First-principles data

Crystal; Functional; Remark; Result
isolated Ru adatom on Cu(100) covered with 0.25 ML of O; PBEsol; "not checked against measurements; a lower site may have been missed; the adatom is metastable, as it's lower once it enters or rearranges the surface; it may sink or react before it hops; functionals disagree on its spin; the added element's arrangement is assumed"; hopping diffusion barrier E_hop along the lowest-barrier direction 1.237 eV
a single Rh adatom on Rh(111) with Al in a quarter of its top layer; PBEsol; "not checked against measurements; the added element's arrangement is assumed"; hopping diffusion barrier E_hop along the lowest-barrier direction 0.329 eV
a single Ru adatom on one layer of pseudomorphic Pd on Mo(110); r2SCAN+rVV10; "not checked against measurements; the added element's arrangement is assumed"; "hopping diffusion barrier E_hop along the lowest-barrier direction 0.451 eV; adatom–substrate atom exchange barrier 0.962 eV"
isolated Ir_ad on W(110) (biaxial tension, ε = 3%); RPBE; not checked against measurements; hopping diffusion barrier E_hop along the lowest-barrier direction 0.779 eV
single Sn atom adsorbed on Ag(111); r2SCAN+rVV10; this method missed its lab check on barriers; hopping diffusion barrier E_hop along the lowest-barrier direction 0.057 eV
single Mo adatom on 1 ML pseudomorphic Ir/Ru(0001); RPBE; "not checked against measurements; the added element's arrangement is assumed"; hopping diffusion barrier E_hop along the lowest-barrier direction 0.591 eV
one molybdenum adatom on a 1×1 commensurate niobium overlayer two atomic layers thick on Ta(110); r2SCAN+rVV10; "not checked against measurements; the added element's arrangement is assumed"; hopping diffusion barrier E_hop along the lowest-barrier direction 0.364 eV
individual copper atom adsorbed on the (111) surface of iridium under an equibiaxial compressive strain of 1.5%; PBEsol; not checked against measurements; hopping diffusion barrier E_hop along the lowest-barrier direction 0.155 eV
lone Al adatom on TiN(111) with O filling all the sites that the next N layer would occupy; RPBE; "the same calculation in r2SCAN+rVV10 missed its lab check on barriers; an idealized termination"; hopping diffusion barrier E_hop along the lowest-barrier direction 0.412 eV
isolated Cu_ad on θ-TaN(0001) (clean, Ta termination); RPBE; the same calculation in r2SCAN+rVV10 missed its lab check on barriers; hopping diffusion barrier E_hop along the lowest-barrier direction 0.148 eV
one hydrogen atom adsorbed on the bare (001) face of β-phase Mo2N; r2SCAN+rVV10; "this method missed its lab check on barriers; the slab's magnetism may be an artefact"; "hopping diffusion barrier E_hop along the lowest-barrier direction 0.267 eV; activation energy for adatom hopping in the second easiest direction 0.288 eV"
isolated Cu adatom on Co(0001) whose top layer contains Ta at a fraction of 1/4; RPBE; "not checked against measurements; the added element's arrangement is assumed"; hopping diffusion barrier E_hop along the lowest-barrier direction 0.382 eV
single W atom adsorbed on clean ZrN(100); r2SCAN+rVV10; "this method missed its lab check on barriers; the program warned about an electronic state"; hopping diffusion barrier E_hop along the lowest-barrier direction 1.711 eV
single Si adatom on Si(111), with one H on each top Si atom; rev-vdW-DF2; "the same calculation in r2SCAN+rVV10 missed its lab check on barriers; it has partly or wholly broken a bond of the surface"; hopping diffusion barrier E_hop along the lowest-barrier direction 1.182 eV
Al monomer on Al(111); r2SCAN+rVV10; this method missed its lab check on barriers; hopping diffusion barrier E_hop along the lowest-barrier direction 0.049 eV